Calculated properties

crystal	symmetry	system	theory	remark	result
In-Ga-Zn oxide (amorphous, 1:3:6 metal atomic ratio)	-	Zn atom (bonded to 4 O; 3.76 Å from the defect) at an O vacancy holding one H (charge +1; as H on metal; the missing O was bonded to 2 Ga and 2 Zn; nearest metals Zn at 1.8 Å, Ga at 1.9 Å, Ga at 2.4 Å, Zn at 2.4 Å and Ga at 3.5 Å)	r2SCAN	such values missed their lab check; a learned potential made the glass	quadrupole coupling C_Q of ⁶⁷Zn -26.6 MHz; field-gradient asymmetry η 0.74
the aqueous oxidation of the Si-Si bond of Si(SiH3)3-SiH3 (a cluster model of silicon) by H2O2 with NH3	-	3 further explicit waters, etchant at 1 mol/L, its parts already together, multistep oxidation	ωB97M-V/SMD//B3LYP-D4	this method missed its lab check	electronic energy of the reactant complex relative to the separated reactants -26.0 kJ/mol; electronic energy of the intermediate relative to the separated reactants (with the bond whole) -18.3 kJ/mol; electronic energy of the second transition state relative to the separated reactants (Si-O forms, Si-Si breaks and O-O breaks) 12.3 kJ/mol; electronic energy of the product complex relative to the separated reactants -503.5 kJ/mol
CH₃OH* → CH₃O* + H* on Ir(211) already carrying 9.1 × 10¹⁴ CO/cm²	-	periodic surface cell of 1.09 square nanometres	harmonic transition-state theory on RPBE//rev-vdW-DF2	-	log10 of the backward rate constant in s⁻¹ (300 °C, per site at unit coverages) 11.0
first-order saddle point on the gas-phase protolysis pathway from GaH₂(CH₃) + H₂ to GaH₃ + CH₄	-	along the singlet reaction coordinate	ωB97X-D3(BJ)	-	H-C distance (forming bond) 1.50 Å; H-C Mayer bond order (forming bond) 0.30
bare (110)-oriented tungsten surface	-	Ru atom (bonded to 4 C, and to 4 W of the surface) of intact adsorbed (benzene)(1,3-cyclohexadiene)ruthenium, adsorption density 0.88 nm⁻²	r²SCAN ΔSCF on r²SCAN+rVV10 geometries	its lab check passed, but had no case like this; partly dissociated, with a bond stretched by over 18%; its calibration, in a metal, may not carry over; less sure for a transition metal in a compound	core-level Ru 3d5/2 binding energy (from the Fermi level, calibrated to one measured line) 279.53 eV
Mo(CH2CHCH2)Cp(CO)2 adsorbed on Mo(110) precovered with 4.6 O per nm²	-	1.75 nm² cell	RPBE//rev-vdW-DF2	the same calculation in rev-vdW-DF2 missed its lab check on clean surfaces	adsorption energy (negative if bound) -1.75 eV
bixbyite In2O3	Ia-3	Sn on In's site next to a vacancy of In, on the In site with 6 O neighbours at a mean 2.18 Å and the In site with 6 O neighbours at a mean 2.19 Å, net spin 2 μB at charge +2 and 1 μB at charge +1	HISS	the host also self-traps holes; such barriers missed their lab check, and real ones can be far lower	classical capture barrier from the configuration-coordinate curves (hole capture at charge +1) 0.00 eV; Marcus capture barrier (hole capture at charge +1) 0.00 eV
pristine NiO(100) surface	-	reaction Ni* + 2 Htfac(g) → Ni vacancy holding 2 H + Ni(tfac)2(g) (tfac = trifluoroacetylacetonate) at a top Ni atom (originally bonded to 5 O), in-plane supercell area: 1.38 nm2	ωB97M-V//r²SCAN+rVV10	r2SCAN+rVV10 missed its lab check on which materials etch; another spin state is close in energy	overall reaction energy per atom removed 0.28 eV